Ba3RhC3N3(0001) slab (space group No. 176), 11.5 Å slab by r2SCAN meta-GGA → avg. NN distance rNN 1.761 Å, slab thickness between the outermost nuclei 8.734 Å, minimum atomic pair distance r_min 1.227 Å
Sc2Te3 (space group C2/c), (010) surface, 18.3 Å film by HSE06 hybrid DFT → avg. NN distance rNN 2.846 Å, slab thickness between the outermost nuclei 16.73 Å, minimum atomic pair distance r_min 2.719 Å